| Compound | Symmetry | System | Theory | True tensile stress (at 15% tensile strain) [GPa] | True tensile stress (at 17.5% tensile strain) [GPa] |
|---|---|---|---|---|---|
| Ru | P63/mmc | ordered alloy with Zr on 1 of 16 Ru sites, neutral Ru15Zr cell of symmetry P-6m2, in tension along [0001], other stresses relaxed | PBEsol | 35.3 | 34.2 |